DFT results

| compound | case | theory | remark | E_a (from the adsorbed state) [eV] | transition state energy E_TS referenced to the free reactants [eV] | reverse activation energy relative to the adsorbed products [eV] | effective activation energy E_a,eff (largest rise from any state to any subsequent state, desorption included) [eV] |
|---|---|---|---|---|---|---|---|
| amorphous Si3N4 with 4.3 NH2 and 4.3 NH per nm² | etch step (*N)SiF3 + HF(g) + NH3(g) → *NH + NH3(g) + SiF4(g) (HF breaking the last Si-N back bond, with NH3 as the proton's relay; once the site has reacted with 2 HF), at the Si that starts bonded to F at 1.58, F at 1.58, F at 1.58 and N at 1.67 Å, whose 1.67 Å bond breaks, 1.16 nm² cell | RPBE//r²SCAN+rVV10 | r2SCAN+rVV10 missed its lab check on barriers; its edge-sharing tetrahedra may be unusually reactive; one patch of a glass that a learned potential made; one site of one small amorphous model; the surface is metastable, as it has a lower form | 0.82 | 0.38 | 0.67 | 0.82 |
| hydroxylated α-cristobalite SiO2(101) (4.9 OH/nm², single silanols) | etch step (*CH2)SiF(CH3)2 + HF(g) + NH3(g) → *CH3 + NH3(g) + SiF2(CH3)2(g) (HF breaking the last Si-C back bond, with NH3 as the proton's relay), 1.63 nm² cell | HSE06-D3(BJ)//r²SCAN+rVV10 | r2SCAN+rVV10 missed its lab check on barriers; a higher saddle may lie on the way | 1.71 | 0.20 | 2.31 | 1.71 |